First-principles data

| Compound | Space group | Case | Theory | Result | observed |
|---|---|---|---|---|---|
| trigonal TaWCrC | P-3m1, no. 164 | - | LDA | lattice constant a 2.974 Å; cell length c 13.12 Å; density 14.17 g cm⁻³; average nearest-neighbor distance ⟨d_NN⟩ 2.251 Å; shortest Cr–neighbor distance in the first coordination shell 2.596 Å; maximum first-shell Cr–neighbour separation r_max 2.974 Å | - |
| B2 ScRu | - | pressurized to 4 GPa | PBEsol | lattice constant a 3.144 Å; density 7.806 g cm⁻³; average nearest-neighbor distance ⟨d_NN⟩ 2.722 Å; shortest Ru–neighbor distance in the first coordination shell 2.722 Å; maximum first-shell Ru–neighbour separation r_max 2.722 Å; relative change in volume ΔV/V_0 -2.390 % | ScRu (B2, Pm-3m) at ambient pressure: density 7.4 g/cm³; ScRu (CsCl type, Pm-3m) at ambient pressure: a = 3.203 Å |
| YVCoAu | Amm2 | at 5 GPa | PBE | lattice constant a 4.369 Å; b lattice parameter 3.179 Å; cell length c 10.45 Å; density 9.054 g cm⁻³; average nearest-neighbor distance ⟨d_NN⟩ 2.477 Å; shortest V–neighbor distance in the first coordination shell 2.270 Å | - |
| tetragonal MnFePdNi | P4mm, no. 99 | - | PBEsol | lattice constant a 2.670 Å; cell length c 7.002 Å; density 9.177 g cm⁻³; average nearest-neighbor distance ⟨d_NN⟩ 2.522 Å; shortest Ni–neighbor distance in the first coordination shell 2.471 Å; maximum first-shell Ni–neighbour separation r_max 2.670 Å | - |
| monoclinic Nb2AsP | Pc, no. 7 | -1.5% isotropic strain within the (001) plane | PBE | lattice constant a 4.751 Å; b lattice parameter 4.750 Å; cell length c 6.341 Å; density 7.301 g cm⁻³; average nearest-neighbor distance ⟨d_NN⟩ 2.552 Å; shortest As–neighbor distance in the first coordination shell 2.565 Å | - |
| tetragonal SrHfO3 | P4mm, no. 99 | - | PBEsol | lattice constant a 4.094 Å; cell length c 4.104 Å; density 7.583 g cm⁻³; average nearest-neighbor distance ⟨d_NN⟩ 2.185 Å; minimum nearest-neighbour distance for Hf 2.024 Å | SrHfO3 (orthorhombic perovskite, Pnma): density 7.6 g/cm³ |
| trigonal Si2GeSn | P3m1, no. 156 | - | PBE | lattice constant a 4.115 Å; cell length c 6.805 Å; density 4.119 g cm⁻³; average nearest-neighbor distance ⟨d_NN⟩ 2.488 Å; shortest Ge–neighbor distance in the first coordination shell 2.445 Å; maximum first-shell Ge–neighbour separation r_max 2.496 Å | - |
| rhombohedral InBP2 | R3m, no. 160 | +3% isotropic strain within the (10-10) plane | PBE | lattice constant a 3.658 Å; cell length c 38.87 Å; density 4.049 g cm⁻³; average nearest-neighbor distance ⟨d_NN⟩ 2.191 Å; shortest In–neighbor distance in the first coordination shell 2.477 Å; maximum first-shell In–neighbour separation r_max 2.636 Å | - |